Simulation summary

Within r2SCAN meta-GGA, the Sr-Y-Pt compound SrYPt10 in No. 47 is found to have a first-neighbor distance r(Pt–Pt) of 2.66 Å, an Y–Pt nearest-neighbor distance of 3.04 Å and a Sr–Pt nearest-neighbor distance of 3.14 Å.

the Zr-V-Sn compound ZrVSn in No. 139 was studied in r2SCAN meta-GGA, where its V–Sn nearest-neighbor distance equals 2.81 Å and its Zr–Sn nearest-neighbor distance equals 2.91 Å.

Within r2SCAN meta-GGA, MgZrAs (magnesium zirconium arsenide) in No. 129 is found to have a Zr–As nearest-neighbor distance of 2.72 Å and a first-neighbor distance r(Mg–Mg) of 2.75 Å.

NaLaGa4S8 (sodium lanthanum gallium sulfide) in No. 70 was studied in r2SCAN meta-GGA, where its Ga–S nearest-neighbor distance equals 2.25 Å, its La–S nearest-neighbor distance equals 3.03 Å and its Na–S nearest-neighbor distance equals 3.06 Å.

Within r²SCAN+rVV10, Cs2AuBr5 (cesium gold bromide) in No. 107 is found to have an Au–Br nearest-neighbor distance of 2.48 Å and a Cs–Br nearest-neighbor distance of 3.70 Å.

Within r2SCAN meta-GGA, the V-W-Cr compound VWCr2 in No. 225 is found to have a V–Cr nearest-neighbor distance of 2.58 Å and a W–Cr nearest-neighbor distance of 2.58 Å.

HoP5 in P21/m was studied in r2SCAN meta-GGA, where its first-neighbor distance r(P–P) equals 2.16 Å and its Ho–P nearest-neighbor distance equals 2.92 Å.

Ti4GaSbN2 in No. 187 was studied in r2SCAN meta-GGA, where its Ti–N nearest-neighbor distance equals 2.10 Å, its Ti–Ga nearest-neighbor distance equals 2.80 Å and its Ti–Sb nearest-neighbor distance equals 2.84 Å.

Within r2SCAN meta-GGA, the Mg-Zn-Ga compound MgZnGa14 in No. 65 is found to have a Zn–Ga nearest-neighbor distance of 2.85 Å, a first-neighbor distance r(Ga–Ga) of 2.86 Å and a Mg–Ga nearest-neighbor distance of 2.91 Å.

Ba3CdGe2O8 in No. 164 was studied in r2SCAN meta-GGA, where its Ge–O nearest-neighbor distance equals 1.72 Å, its Cd–O nearest-neighbor distance equals 2.27 Å and its Ba–O nearest-neighbor distance equals 2.44 Å.

Within r²SCAN+rVV10, Ba3CuPaS6 (barium copper protactinium sulfide) in No. 9 is found to have a Cu–S nearest-neighbor distance of 2.26 Å, a Pa–S nearest-neighbor distance of 2.57 Å and a Ba–S nearest-neighbor distance of 3.11 Å.

K3Cu2Br7 (potassium copper bromide) in No. 139 was studied in r²SCAN+U+rVV10, where its Cu–Br nearest-neighbor distance equals 2.52 Å and its K–Br nearest-neighbor distance equals 3.24 Å.